Calculated properties

When MgSe (zinc blende, F-43m) is measured, the band gap is 4.05 eV (300 K). hybrid DFT (HSE06) predicts that tetragonal MgSe (P4<sub>2</sub>/mnm) has a theoretical energy gap of 3.61 eV.
r2SCAN+rVV10 predicts that monoclinic Ti<sub>2</sub>MnNiSi<sub>2</sub> (P2<sub>1</sub>/m) has a theoretical energy gap of 0.00 eV.
DFT (r2SCAN) predicts that trigonal MnCo<sub>2</sub>CuInSi (P3m1) has a theoretical energy gap of 0.00 eV.
hybrid DFT (HSE06) gives orthorhombic Cs<sub>2</sub>MgAu<sub>4</sub> (Pnma) a theoretical energy gap of 0.00 eV.
hybrid DFT (HSE06) predicts that Sr2Bi2O7 (Imma) has a theoretical energy gap of 1.72 eV.
r2SCAN+U gives triclinic Ni<sub>3</sub>V<sub>2</sub>O<sub>6</sub> (P-1) a theoretical energy gap of 1.35 eV.
r2SCAN+rVV10 predicts that monoclinic Bi<sub>2</sub>GeSe<sub>5</sub> (P2<sub>1</sub>/c) has a theoretical energy gap of 1.30 eV.
DFT (r2SCAN) gives SrGa2As2O7 (R32) a theoretical energy gap of 4.50 eV.
r2SCAN+U predicts that NiW2O6 (P42/mnm) has a theoretical energy gap of 1.56 eV.
HSE06 with spin-orbit coupling predicts that rhombohedral Na<sub>3</sub>PbTe (R-3m) has a theoretical energy gap of 0.00 eV.
DFT (r2SCAN) gives monoclinic MgScSbO<sub>5</sub> (P2<sub>1</sub>/c) a theoretical energy gap of 4.04 eV.
DFT (r2SCAN) predicts that orthorhombic NbCuSiSb (Cmcm) has a theoretical energy gap of 0.00 eV.
hybrid DFT (HSE06) gives Sc3RhO6 (R-3) a theoretical energy gap of 3.86 eV.
DFT (r2SCAN) predicts that monoclinic In<sub>2</sub>SiO<sub>5</sub> (C2/m) has a theoretical energy gap of 2.69 eV.
GW (G0W0@HSE06) predicts that rhombohedral InGa<sub>3</sub>Te<sub>8</sub>Cl<sub>12</sub> (R32) (start: HSE06) has a theoretical energy gap of 2.85 eV.
hybrid DFT (HSE06) gives AgAuS (P21/m) a theoretical energy gap of 0.85 eV.
hybrid DFT (HSE06) gives rhombohedral Zn<sub>2</sub>Co<sub>3</sub>IrS<sub>8</sub> (R-3m) a theoretical energy gap of 1.80 eV.
When AlPO4 (phase not stated) is measured, the optical gap is 8.1 eV. hybrid DFT (HSE06) predicts that AlPO4 (C2/m) has a theoretical energy gap of 7.24 eV.
Experiment gives PdSi (Pnma) a band gap of 0 eV (B31, a metal, no gap). DFT (r2SCAN) predicts that MnP-type PdSi (Pnma) has a theoretical energy gap of 0.00 eV.
hybrid DFT (HSE06) predicts that orthorhombic K<sub>2</sub>VO<sub>2</sub>S (Cmcm) has a theoretical energy gap of 2.41 eV.
DFT (PBEsol) predicts that NbFeSi (Pnma) has a theoretical energy gap of 0.00 eV.
hybrid DFT (HSE06) gives Pb2FeRuO6 (C2/m) a theoretical energy gap of 1.56 eV.
DFT (r2SCAN) predicts that rhombohedral Li<sub>2</sub>BiIO<sub>6</sub> (R-3) has a theoretical energy gap of 2.43 eV.
r2SCAN+rVV10 predicts that tetragonal Fe<sub>2</sub>AuAs (P4/mmm) has a theoretical energy gap of 0.00 eV.